According to r2SCAN + T-matrix and Boltzmann transport, the point defect Ge_C in C (Fd-3m, #227) (neutral, 1e20 defects/cm³, 300 K, relaxation-time approximation) (remark: this method missed its lab check) has a phonon frequency (below which 50% of the heat is carried) of 6.7 THz and a phonon mean free path (below which 50% of the heat is carried) of 220 nm.
According to r²SCAN, Cu interstitial in a-TeO2 (charge 0, mean over cells) (remark: a learned potential made the glass; charge or spin leaves the guest in some cells) has a Bader charge of Cu (at the transition state of migration) of 0.73 e, a net spin moment (at the transition state of migration) of 1 μB, a distance from Cu to its nearest atom (at the transition state of migration) of 1.88 Å and a strain energy of the glass (at the transition state of migration) of 2.25 eV.
According to HSE06 + Boltzmann transport with a constant relaxation time, TaPd (P4/nmm, #129) (r2SCAN structure) (remark: the same calculation in r2SCAN missed its lab check on Hall coefficients for a constant mean free path; a component's sign depends on the scattering that is assumed; so anisotropic that a polycrystal's value can lie far from the mean) has an ordinary weak-field Hall coefficient at 295 K (negative if electron-like) (field along a) of 1.51 ×10⁻¹⁰ m³/C, an ordinary weak-field Hall coefficient at 295 K (negative if electron-like) (field along c) of 0.178 ×10⁻¹⁰ m³/C and an ordinary weak-field Hall coefficient at 295 K (negative if electron-like) (averaged over directions) of 1.07 ×10⁻¹⁰ m³/C.
At the r2SCAN+rVV10 with PBEsol's Born charges and ε∞ level, RP Ba3Ti2O7 ((001) film at -2% biaxial strain, space group I4/mmm, the ideal Ruddlesden-Popper cell's axes a ≤ b, single domain at 0 K and fixed strain) (remark: this method missed its lab check) shows a permittivity between fields of ±1 MV/cm (normal to the film) of 34.9, a polarization induced by 1 MV/cm (normal to the film) of 3.00 μC/cm² and an energy density stored at 1 MV/cm (normal to the film) of 1.50 J/cm³.
At the HSE06-D3(BJ)//r2SCAN+rVV10 level, the etch step F2(g) → F (on a further Si and a further Si) + F (on the site's own Si), with the surface's Si-Si and Si-Si parted (the first reaction of F2 near the Si-Si dimer bond of (*O)(*Si)(*SiH)SiH; O inserted in one of its back bonds) on Si(100)-(2×1) surface with every surface dimer terminated by one H per atom (1.18 nm² cell) (remark: not checked against measurements) shows a reaction energy (from the separated reactants to the product) of -6.00 eV.
According to transition-state theory on optB88-vdW//r2SCAN+rVV10, the reaction OH* + HexSH → C6H13S* + H2O (HexSH = hexanethiol) on amorphous HfO2 with 6.7 OH per nm² (1.19 nm² cell, gas at 10 Pa) (remark: r2SCAN+rVV10 missed its lab check on sticking probabilities; a higher saddle may lie on the way; an approximate top, which may be no true saddle; one patch of a glass that a learned potential made) has a log10 of the net rate per site in s⁻¹, ignoring competing reactions (150 °C) of 4.3, a log10 of the net rate per site in s⁻¹, ignoring competing reactions (250 °C) of 4.3, a log10 of the net rate per site in s⁻¹, ignoring competing reactions (350 °C) of 4.2 and a log10 of the net rate per site in s⁻¹, ignoring competing reactions (450 °C) of 3.9.
At the a collision-limit estimate on ωB97M-V//PBE0-D3(BJ) level, the gas-phase reaction AlHBr2 → AlHBr + Br (remark: not checked against measurements) shows a log10 of an upper bound on the high-pressure rate constant in s⁻¹ (200 °C) of -29.4, a log10 of an upper bound on the high-pressure rate constant in s⁻¹ (300 °C) of -21.4 and a log10 of an upper bound on the high-pressure rate constant in s⁻¹ (400 °C) of -15.7.
At the HSE06 level, H at an interstitial site in amorphous Ga-Zn oxide (Ga:Zn = 1:2 at. ratio) (156-atom sample no. 5, Fermi level at the conduction band minimum, against ½H2) (remark: a learned potential made the glass; not checked against measurements) shows a formation energy at the most stable site (charge +1) of -0.58 eV and a formation energy at the most stable site (charge -1, counting only the hydride at -1) of -0.25 eV.
According to RPBE//rev-vdW-DF2, dissociation of adsorbed CH3O into CH3* and O* on Si-terminated t-WSi2(112) (tetragonal) (remark: not checked against measurements; the surface itself rearranges) has a reaction energy (each species adsorbed separately) of -0.87 eV.
At the rev-vdW-DF2 level, a divacancy formed by removing two neighbouring Te atoms from the same plane of a free-standing 2H-WTe2 monolayer (remark: such values missed their lab check) shows a transition level above valence band (+1/0) of -0.29 eV, a transition level below conduction band (+1/0) of 1.38 eV, a transition level relative to the vacuum level (+1/0) of -5.18 eV, a transition level above valence band (0/-1) of 0.65 eV, a transition level below conduction band (0/-1) of 0.45 eV and a transition level relative to the vacuum level (0/-1) of -4.25 eV.
At the HSE06 ΔSCF on r2SCAN+rVV10 geometries level, a Ta atom (in Cl4H5HfN3Ta; bonded to 2 N and 4 Cl) of the adsorbed product of the step Hf-N-H* + TaCl5 → Hf-N-TaCl4* + HCl (earlier: HfCl4 binds at N-H and loses Cl as HCl, then NH3 replaces the grafted group's Cl with NH2, releasing HCl (three times)) on (0001) surface of β-Si3N4 with NH2 and NH coverages of 6.0 and 6.0 nm⁻² (coverage 0.67 per nm²) (remark: not checked against measurements; the product may have lower forms; less sure for a transition metal in a compound) shows a core-level Ta 4f7/2 binding-energy shift (relative to Ta bonded to 5 Cl in gaseous TaCl5) of -4.42 eV.
At the optB88-vdW//rev-vdW-DF2 level, the bond-breaking step that turns adsorbed CH3C(O)CC(CH3)O into adsorbed CH3CCC(CH3)O plus oxygen adatom on Al/Ni-terminated NiAl(110) (remark: the same calculation in rev-vdW-DF2 missed its lab check) shows an activation barrier from the adsorbed reactant of 0.68 eV.
According to HSE06, Bi on La's site in hexagonal La2O3 (P-3m1) (remark: this charge state isn't settled) has a distance from the Bi atom to its nearest neighbour, O (charge +2) of 2.11 Å, a displacement of the Bi atom from the lattice site (charge +2) of 0.24 Å, a distance from the Bi atom to its nearest neighbour, O (charge 0) of 2.20 Å, a displacement of the Bi atom from the lattice site (charge 0) of 0.13 Å, a distance from the Bi atom to its nearest neighbour, O (charge -3) of 2.23 Å and a displacement of the Bi atom from the lattice site (charge -3) of 0.55 Å.
At the r2SCAN on r2SCAN+rVV10 geometries level, the reaction La-O + H2O → La-OH + H-O of one molecule with one La-O bond in amorphous LaAlO3 (at one 2.5 Å bond picked for a low transition state, with the attacked La bonded to 6 O, and the leaving O to 1 Al and 3 La at angles of 91°, 111° and 141° to the bond) (remark: barely checked against measurements; a learned potential made the glass; other bonds change too; probably about 0.2 eV too low, to judge by coupled cluster on molecules; the search is unsure in glasses with a metal; the attacked bond doesn't fully break) shows a transition-state energy (relative to the free gas and the empty glass) of -0.64 eV.
At the LDA level, Ce-doped polar orthorhombic ZrO2 (Pca2₁) with Ce on 6.25% of cation sites ((001) film at +1% biaxial strain, one quasi-random Zr30Ce2O64 cell) (remark: not checked against measurements) shows a mean static permittivity (at fixed strain) of 26.9, a static permittivity normal to the film (at fixed strain) of 28.3, a mean optical permittivity of 5.66, a static permittivity along the long axis a (at fixed strain) of 23.0, a static permittivity along b (at fixed strain) of 29.4 and a static permittivity along the polar axis c (at fixed strain) of 28.3.
At the PBEsol level, LuNiAl2 (Cmcm, #63) (r2SCAN structure, axes a < c < b) shows a ballistic conductance per area (across the (001) plane) of 0.330 ×10¹⁵ S/m², a ballistic conductance per area (across the (100) plane) of 0.554 ×10¹⁵ S/m², a ballistic conductance per area (across the (010) plane) of 0.379 ×10¹⁵ S/m², a ballistic conductance per area (across the (110) plane) of 0.547 ×10¹⁵ S/m², a ballistic conductance per area (across the (101) plane) of 0.509 ×10¹⁵ S/m² and a ballistic conductance per area (across the (011) plane) of 0.387 ×10¹⁵ S/m².
According to BEEF-vdW on rescaled rev-vdW-DF2 geometries, substitutional Ru at a site 4.1 Å below the Cu(111) surface (remark: the same calculation in rev-vdW-DF2 missed its lab check on pure metals) has a substitution energy (Ru taken from solid Ru, Cu returned to solid Cu) of 0.90 eV.
At the LAK on r2SCAN geometries level, a Ga atom (neighbours O at 1.81, 1.82, 1.82 and 1.93 Å; nearest metal Ga at 2.87 Å; 3.09 Å from the defect) at an O vacancy holding one H (charge 0; as H on metal; the missing O was bonded to 2 Ga and 1 Zn; nearest metals Ga at 1.8 Å, Ga at 2.0 Å, Zn at 2.4 Å, Ga at 3.1 Å and Ga at 3.1 Å) in a-GaZnO (Ga:Zn = 5:1) (remark: a learned potential made the glass; this form is never the stable one in HSE06) shows a net s spin on the atom (in its PAW sphere) of -0.002 electrons, a net p spin on the atom (in its PAW sphere) of -0.004 electrons and a net d spin on the atom (in its PAW sphere) of 0.000 electrons.
According to r2SCAN+rVV10, one He atom in amorphous HfSiO4 (at one cell's lowest site, centred 2.76 Å from the nearest atom of the undisturbed glass, closest contact He to O 2.76 Å, at rest) (remark: a learned potential made the glass) has a Bader charge of He of -0.01 e, a largest displacement of an atom of the glass of 0.02 Å and a strain energy of the glass of 0.00 eV.
According to HSE06 on r2SCAN+rVV10 geometries, zb-Ga0.75Sc0.25N:Lu with Lu on 12.5% of cation sites (stress-free, one quasi-random Ga30Sc12Lu6N48 cell) (remark: this method missed its lab check) has a calculated band gap (counting any defect levels) of 3.50 eV.
At the transition-state theory on r2SCAN+rVV10 level, one Ar atom in amorphous Nb2O5 (at one cell's bottleneck, in a ring of 6 Nb and 6 O atoms, centred 2.04 Å from the nearest atom of the undisturbed glass, closest contact Ar to O 2.71 Å) (remark: not checked against measurements; a learned potential made the glass; bonds of the glass change; uncertain by an order of magnitude or more; a real film may be far more permeable) shows a log10 of the permeability in mol/(m s Pa) (that cell's, dilute gas, 25 °C) of -29.2, a log10 of the permeability in mol/(m s Pa) (that cell's, dilute gas, 200 °C) of -23.7 and a log10 of the permeability in mol/(m s Pa) (that cell's, dilute gas, 400 °C) of -20.9.
At the r2SCAN with HSE06 band edges level, the point defect Co_i in bixbyite In2O3 (remark: a lower state may be missing; less sure for a partly filled d or f shell; a charge may not be stable; an unsure finite-size correction; the carriers may be the host's own; the host's gap may be too narrow) shows a transition level above valence band (+4/+3) of 0.09 eV and a transition level below conduction band (+4/+3) of 2.51 eV.
According to LAK on r2SCAN geometries, an O atom (bonded to 3 In and 1 Ga at 1.82 to 2.35 Å) in amorphous In-Ga-Zn oxide (In:Ga:Zn = 2:1:1) (defect-free, quenched sample 4) (remark: such values missed their lab check; a learned potential made the glass) has a quadrupole coupling C_Q of ¹⁷O of -3.23 MHz.
At the rev-vdW-DF2 level, the reaction Al(CH3CH(CH2)CH3)2(EtCp)* → Al(CH3CH(CH2)CH3)(EtCp)* + CH3CH(CH2)CH3* on Al/Co-terminated CoAl(110) (remark: this method missed its lab check; the program warned about an electronic state) shows an activation barrier from the adsorbed reactant of 0.24 eV and an energy of the transition state relative to the gas-phase reactant of -2.83 eV.